Computed values

r2SCAN gives the (201) surface of CaAu2Sn3 in C2/m an adsorption energy of COOH by r2SCAN of -1.49 eV, an adsorption energy of HCOO by r2SCAN of -3.33 eV and an adsorption energy of COOH less that of HCOO by r2SCAN of 1.836 eV.

r2SCAN gives SrAu11In (110) in C2/m (slab: large) an adsorption energy of COOH by r2SCAN of -1.55 eV, an adsorption energy of HCOO by r2SCAN of -1.93 eV and an adsorption energy of COOH less that of HCOO by r2SCAN of 0.378 eV.

r2SCAN gives the (110) surface of Ag3Au2Sn in Fddd an adsorption energy of COOH by r2SCAN of -0.53 eV, an adsorption energy of HCOO by r2SCAN of -1.11 eV and an adsorption energy of COOH less that of HCOO by r2SCAN of 0.581 eV.

r2SCAN predicts that Cu15Au4Ga (115) in P4/mmm has an adsorption energy of COOH by r2SCAN of -0.65 eV, an adsorption energy of HCOO by r2SCAN of -1.35 eV and an adsorption energy of COOH less that of HCOO by r2SCAN of 0.698 eV.

r2SCAN gives SrAu5Zn (110) in I-4m2 an adsorption energy of COOH by r2SCAN of -1.29 eV, an adsorption energy of HCOO by r2SCAN of -2.40 eV and an adsorption energy of COOH less that of HCOO by r2SCAN of 1.111 eV.

r2SCAN predicts that Ca2Ni7P4 (001) in Pmn21 has an adsorption energy of COOH by r2SCAN of -2.18 eV, an adsorption energy of HCOO by r2SCAN of -3.05 eV and an adsorption energy of COOH less that of HCOO by r2SCAN of 0.872 eV.

r2SCAN predicts that Fe7Co2 (11-20) in P-3m1 has an adsorption energy of COOH by r2SCAN of -1.87 eV, an adsorption energy of HCOO by r2SCAN of -2.29 eV and an adsorption energy of COOH less that of HCOO by r2SCAN of 0.417 eV.

r2SCAN gives CrFe3B2 (131) in Fmm2 an adsorption energy of COOH by r2SCAN of -2.22 eV, an adsorption energy of HCOO by r2SCAN of -2.93 eV and an adsorption energy of COOH less that of HCOO by r2SCAN of 0.709 eV.